With HISS + one-dimensional multiphonon theory with HSE06 coupling, we obtain for Si-site Cr (Cr_Si) in beta-Si3N4 (μ_tot(q = -1) = 3 μB, μ_tot(q = -2) = 4 μB) (remark: such values missed their lab check badly, and real capture can be far faster) an electron capture cross-section σ_n at 300 K via direct multiphonon emission, defect charge q = -1 before capture of 1.9e-22 cm².
Calculations on N-site Ge (Ge_N) in wurtzite AlN (P63mc) (μ_tot(q = +2) = 3 μB, μ_tot(q = +1) = 2 μB) with HSE06 + one-dimensional multiphonon theory (remark: such values missed their lab check badly, and real capture can be far faster) yield a direct NMP hole capture cross section, 300 K, charge state +1 of 1.1e-22 cm², a direct NMP hole capture cross section, 150 K, charge state +1 of 6e-24 cm², a direct NMP hole capture cross section, 450 K, charge state +1 of 7.1e-22 cm², a nonradiative hole capture coefficient at 300 K, direct multiphonon emission, for a centre initially in charge state +1 of 1e-15 cm³/s and a local Arrhenius activation energy of the cross-section for capturing a hole at charge +1, near 300 K of 0.11 eV.
With HISS + one-dimensional multiphonon theory with HSE06 coupling, we obtain for Ga-site Ir (Ir_Ga) in CuAu-type InGaAs2 (μ_tot(q = +1) = 1 μB, μ_tot(q = 0) = 2 μB) (remark: the spin is unsure; from an extrapolated curve; such values missed their lab check badly, and real capture can be far faster) a direct NMP hole capture cross section, 300 K, charge state 0 of 5.3e-15 cm².
Calculations on O-site As (As_O) in monoclinic HfO2 (oxygen site having 4 hafnium neighbours, mean distance 2.20 Å, excess of spin-up over spin-down worth 1 μB at charge +4 and 0 μB at charge +3) with HSE06 + one-dimensional multiphonon theory (remark: it has rearranged away from the named sites; one charge is never the lowest (negative U); an unsure charge correction; the host also self-traps holes; the repulsion is overstated; depends on where the coupling is taken; such values missed their lab check badly, and real capture can be far faster) yield a direct NMP hole capture cross section, 300 K, charge state +3 of 1.5e-23 cm², a direct NMP hole capture cross section, 450 K, charge state +3 of 2.6e-22 cm², a nonradiative hole capture coefficient at 300 K, direct multiphonon emission, for a centre initially in charge state +3 of 9.8e-17 cm³/s and a local Arrhenius activation energy of the cross-section for capturing a hole at charge +3, near 300 K of 0.19 eV.
With HISS + one-dimensional multiphonon theory with HSE06 coupling, we obtain for Se on O's site in alpha-Al2O3 (R-3c) (net spin 1 μB at charge +1 and 0 μB at charge 0) (remark: one charge is never the lowest (negative U); depends on where the coupling is taken; such values missed their lab check badly, and real capture can be far faster) a direct NMP hole capture cross section, 300 K, charge state 0 of 9.1e-20 cm².
With HSE06 + one-dimensional multiphonon theory, we obtain for a B interstitial defect (B_i) in 4H-SiC (net magnetization 0 μB (q = +3), 1 μB (q = +2), metastable geometry for q = +3) (remark: other routes probably dominate; the repulsion is overstated; such values missed their lab check badly, and real capture can be far faster) a direct NMP hole capture cross section, 300 K, charge state +2 of 5.4e-23 cm², a direct NMP hole capture cross section, 150 K, charge state +2 of 2e-24 cm², a direct NMP hole capture cross section, 450 K, charge state +2 of 2.6e-22 cm², a nonradiative hole capture coefficient at 300 K, direct multiphonon emission, for a centre initially in charge state +2 of 5e-16 cm³/s and a local Arrhenius activation energy of the cross-section for capturing a hole at charge +2, near 300 K of 0.11 eV.
With DD-r2SCAN + one-dimensional multiphonon theory with HSE06 coupling, we obtain for P on Si's site in α-quartz SiO2 (P3221) (net spin 1 μB at charge 0 and 0 μB at charge -1, in a metastable form at charge -1) (remark: one charge is never the lowest (negative U); such values missed their lab check badly, and real capture can be far faster) an electron capture cross-section σ_n at 300 K via direct multiphonon emission, defect charge q = 0 before capture of 1.8e-14 cm².
Calculations on a complex of a F interstitial defect and substitutional Au (F_i–Au_Si) in diamond cubic Si (μ_tot(q = 0) = 2 μB, μ_tot(q = -1) = 1 μB) with HSE06 + one-dimensional multiphonon theory (remark: it has rearranged away from the named sites; the spin is unsure; one vibration describes it poorly; such values missed their lab check badly, and real capture can be far faster) yield an electron capture cross-section σ_n at 300 K via direct multiphonon emission, defect charge q = 0 before capture of 8.5e-15 cm², an electron capture cross-section σ_n at 150 K via direct multiphonon emission, defect charge q = 0 before capture of 5.4e-15 cm², an electron capture cross-section σ_n at 450 K via direct multiphonon emission, defect charge q = 0 before capture of 8.9e-15 cm², an electron capture coefficient C_n at 300 K by direct multiphonon capture, initial charge state 0 of 1.8e-07 cm³/s and an E_a of the electron capture cross section around 300 K, defect initially in charge state 0 of 0.01 eV.
With DD-r2SCAN + one-dimensional multiphonon theory with HSE06 coupling, we obtain for a complex of a missing O atom and Zn-site Mg (v_O–Mg_Zn) in InGaZnO4 (P2/m) (cation-ordered cell, O site with 3 In + 1 Zn neighbours and average bond length 2.12 Å, M = 0 μB at charge +2, M = 1 μB at charge +1) (remark: one charge is never the lowest (negative U); the pair isn't bound at some charges; from an extrapolated curve; near or past the s-wave limit, so it only shows fast capture; such values missed their lab check badly, and real capture can be far faster) an electron capture cross-section σ_n at 300 K via direct multiphonon emission, defect charge q = +2 before capture of 7.6e-12 cm².
With HISS + one-dimensional multiphonon theory with HSE06 coupling, we obtain for Ge on N's site in wurtzite GaN (P63mc) (net spin 2 μB at charge +1 and 1 μB at charge 0) (remark: the carrier changes its orbital on the way; from an extrapolated curve; such values missed their lab check badly, and real capture can be far faster) a direct NMP hole capture cross section, 300 K, charge state 0 of 5e-19 cm².
Calculations on O-site S (S_O) in monoclinic ZrO2 (P21/c) (oxygen site having 3 zirconium neighbours, mean distance 2.09 Å, excess of spin-up over spin-down worth 1 μB at charge +1 and 0 μB at charge 0) with HISS + one-dimensional multiphonon theory with HSE06 coupling (remark: it has rearranged away from the named sites; one charge is never the lowest (negative U); the host also self-traps holes; from an extrapolated curve; depends on where the coupling is taken; such values missed their lab check badly, and real capture can be far faster) yield a direct NMP hole capture cross section, 300 K, charge state 0 of 6.4e-18 cm².
Calculations on Ni on Si's site in zinc-blende SiGe (F-43m) (an ordered alloy, net spin 1 μB at charge -1 and 2 μB at charge -2) with HSE06 + one-dimensional multiphonon theory (remark: the spin is unsure; other routes probably dominate; such values missed their lab check badly, and real capture can be far faster) yield an electron capture cross-section σ_n at 300 K via direct multiphonon emission, defect charge q = -1 before capture of 5.9e-20 cm², an electron capture cross-section σ_n at 150 K via direct multiphonon emission, defect charge q = -1 before capture of 2.1e-22 cm², an electron capture cross-section σ_n at 450 K via direct multiphonon emission, defect charge q = -1 before capture of 8.7e-19 cm², an electron capture coefficient C_n at 300 K by direct multiphonon capture, initial charge state -1 of 1.2e-12 cm³/s and an E_a of the electron capture cross section around 300 K, defect initially in charge state -1 of 0.19 eV.